| crystal | space group | case | theory | remark | result |
|---|---|---|---|---|---|
| intermetallic Zr$_8$Re (0001) | R$\bar{3}$, #148 | - | r2SCAN | - | surface energy per unit area 1.7 J/m2 |
| ZnMnSnN3 | C222 | temperature: 300 | Boltzmann equation in PET-OMat, on a structure that the potential relaxed and DFT didn't | without scattering by spins | κ$_L$ along b at room temperature (BTE, MLIP) 12.36 W m-1 K-1; c-axis lattice thermal conductivity at room temperature from the Boltzmann transport equation with a machine-learned potential 15.69 W m-1 K-1 |
| Cs$_2$CdGeTe$_4$ | Fddd, #70 | - | r²SCAN+rVV10 | - | theoretical density 4.74 g/cm³; E$_{hull}$ (compound itself excluded from the hull) 48 meV/atom; cohesive energy E$_c$ 2.83 eV/atom |
| copper cobalt oxide (CuCo$_2$O$_4$) | I4$_1$/amd, #141 | - | r2SCAN | - | total magnetic moment per atom 0.0 μB/atom |
| rhombohedral BiI$_3$ | - | temperature: 300 | r²SCAN+rVV10 | - | maximum over directions of the lattice thermal conductivity (LTC) at room temperature using r²SCAN with a dispersion correction 0.60 W m-1 K-1; r2SCAN-BTE orientationally averaged lattice thermal conductivity at room temperature in the isotopically pure limit 0.51 W m-1 K-1; fractional four-phonon contribution to the inverse lifetime of heat-carrying phonons at room temperature from Boltzmann transport theory at the r2SCAN level 14.0 %; r2SCAN BTE mean free path Λ$_{50}$ at 50% thermal conductivity accumulation at room temperature 11.4 nm; κ$_L$ along a at room temperature (BTE, r2SCAN) 0.61 W m-1 K-1; κ$_{lat}$,b (300 K, BTE, r2SCAN) 0.61 W m-1 K-1 |
| intermetallic V$_2$Mn$_5$Co$_2$Ga$_3$ (100) | I4mm, #107 | - | r2SCAN | - | electron work function 4.6 eV |
| titanium mercury boride (Ti$_5$HgB$_8$) | R$\bar{3}$m, #166 | - | r2SCAN | - | volume per atom 10 Å^3/atom |
| NF$_3$ (11$\bar{2}$0) | P6$_3$, #173 | - | r²SCAN+rVV10 | - | surface energy per unit area 0.1 J/m2 |